Simulation summary

trigonal BaSnCO (#156) by rev-vdW-DF2 => ΔEf -0.72 eV per atom
tetragonal Hf2ZrNbO8 (#115), +0.75% strain applied along the [110] axis by MACE-MPA-0 (machine-learned potential) => atomic volume 11.3 A^3/atom
trigonal Co2Pd (#164), -3% biaxial strain parallel to (0001), zero out-of-plane strain by PBE => total magnetic moment per atom 1.21 Bohr magnetons per atom
tetragonal In2PAs (#115) by GFN1-xTB (tight binding) => stiffness matrix element C44 23.72 GPa, Poisson's ratio (Voigt–Reuss–Hill average) 0.358, empirical Vickers hardness estimate 2.852 GPa, longitudinal sound velocity vl (polycrystalline) 4.089 km s⁻¹, polycrystalline shear wave velocity 1.922 km s⁻¹, Debye temperature derived from elastic moduli 214.1 K
hexagonal dilithium peroxide (#194), biaxially strained by +1.5% in the (0001) plane by PBEsol => elastic strain energy 1.955 meV per atom, mean in-plane normal stress in the tension-positive convention 3.263 GPa
trigonal HfSiC2 (#156), at the lattice parameters of TiSiC2 by r2SCAN => harmonic average of the effective mass of holes over crystal directions 1.847 m0
alpha-CsPbI3 (Pm-3m) by MACE-MPA-0 (machine-learned potential) => Hill shear modulus 7.00 GPa, isotropic Young's modulus in the Voigt–Reuss–Hill (VRH) scheme 18.34 GPa, stiffness matrix element C11 36.17 GPa, stiffness matrix element C12 5.95 GPa, stiffness matrix element C44 3.94 GPa, Poisson's ratio (Voigt–Reuss–Hill average) 0.309
monoclinic K2Mn2O3 (#14), biaxially strained by -1.5% in the (100) plane by LDA => max. atomic spin moment ms 4.702 Bohr magnetons
cubic trizinc diphosphide (#224) by r2SCAN => electronic DOS in a window of about ±0.2 eV centered on the Fermi energy 0.087 states/eV per atom
trigonal GaAl2P3 (#156) by PBE => atomic volume 20.9 A^3/atom
LaBiSc2O6 (P3m1), on the lattice of LaYSc2O6 by revTPSS => calculated minimum vertical band gap 2.087 eV
monoclinic Sn3Ge4Te7 (#12) by optB86b-vdW (remark: doubtful: it includes the strain energy of another functional's geometry) => ΔEf -0.20 eV per atom